{"formula": "substrate-free HfO2 film with a thickness of 6 cation layers, cut parallel to the (100) plane of the polar Pca21 crystal", "case": "polar axis c, with 2 HCl taken up on each face per 25 Å² cell", "xc": "r²SCAN+rVV10", "remark": "not checked against measurements", "average bond length of 4-fold coordinated surface O [Å]": 2.19, "average Bader charge of 4-fold coordinated surface O [e]": -1.34, "average M–OH bond length for surface OH coordinated to 2 cations [Å]": 2.05, "mean net Bader charge of OH bridging 2 cations at the surface [e]": -0.64}